Computed values

RbKAu2C4 in I4/mmm by rSCAN (remark: doubtful: it includes the strain energy of another functional's geometry) -> energy of mixing ΔE_mix (reference states: KAuC2 and RbAuC2, both in space group P4/mmm) 4.927 meV/atom
CrTiSi3C5 in P3m1, +1% biaxial strain in the (0001) plane, other dimensions held by PBEsol -> maximum atom-resolved spin moment 1.717 μB, energy relative to the unstrained structure 3.352 meV/atom, mean in-plane stress (negative in compression) 4.815 GPa
In3YSb2Se6 in Cm by LDA -> hole effective mass (harmonic mean over directions) 0.246 mₑ
Be2Cd3STe4 in Imm2, at 2 GPa by PBEsol+D3(BJ) -> computed smallest direct gap 0.973 eV
RbPtO6I in P312 by PBEsol -> average volume per atom 17 Å3/atom
LaPd2Pt2Ag in Imm2 by PBEsol+DMFT -> maximum PM-phase persistent d-shell moment 0.039 μB, largest instantaneous d-shell magnetic moment 0.758 μB, QP mass enhancement 1.025
TaVGa in Imma, +0.5% biaxial strain in the (100) plane by MACE-MPA-0 (machine-learned potential) (remark: without LO-TO splitting) -> top zone-centre optical mode 292 1/cm
LuZr3In2 in P-3m1, on the lattice of HfZr3In2 by PBEsol -> density of states within about 0.2 eV of the Fermi energy 0.940 states/eV per atom
PtSi (platinum silicide) in Pm-3m, on the lattice of RuSi by HSE06 -> density of states within about 0.2 eV of the Fermi energy 0.203 states/eV per atom, avg. Fermi velocity v_F 13.18 10⁵ m/s
GaAlN2 in R-3m, at 9 GPa by LDA -> computed smallest direct gap 2.604 eV
KCaI2Br in P1, +3% biaxial strain in the (001) plane, other dimensions held by r2SCAN -> mean NN distance 3.120 angstrom, min. Ca–1NN distance 2.953 angstrom, maximum first-shell bond length around calcium 3.243 angstrom
ScPd5S in P4/mmm by PBEsol -> average volume per atom 15 Å3/atom
Rb2CaCl2I2 in I4/mmm, at 1.5 GPa by B3LYP -> computed smallest direct gap 5.719 eV
Ge2NiCl6 in P-3 by MS1 -> magnetic moment per atom 0.2 μ_B/atom
ScPtAg2 in P4/mmm, at 10 GPa by HSE06 -> lowest Γ-point phonon frequency excluding acoustic modes (imaginary reported as negative) 97.28 1/cm
Cd3HgSe2STe in Cm by r2SCAN -> computed smallest direct gap 0.426 eV